Simulation summary

* NbCl₅ adsorbate on the (101) surface of α-cristobalite SiO₂ bearing 2.4 Me3SiO– and 2.4 OH groups per nm², molecular adsorption, coverage 0.61 nm⁻²: HSE06-D3//r2SCAN+rVV10 (remark: not checked against measurements; distant slab atoms move, so it may depend on the cell's size; one of several forms of this termination) adsorption energy (negative if bound) -0.91 eV
* SiH(NMe2)3 adsorbed on bare α-Al2O3(0001), molecular adsorption, coverage 0.73 nm⁻²: r2SCAN+rVV10 (remark: not checked against measurements) adsorption energy (negative if bound) -2.47 eV
* ZnMe2 adsorbed on Si(111), with one H on each top Si atom, molecular adsorption, coverage 0.87 nm⁻²: r2SCAN+rVV10 (remark: not checked against measurements) adsorption energy (negative if bound) -0.25 eV
* GaMe3 adsorbed on bare monoclinic HfO2(-111), molecular adsorption, coverage 0.76 nm⁻²: RPA+rSE@PBEsol//r2SCAN+rVV10 (remark: not checked against measurements) adsorption energy (negative if bound) -1.56 eV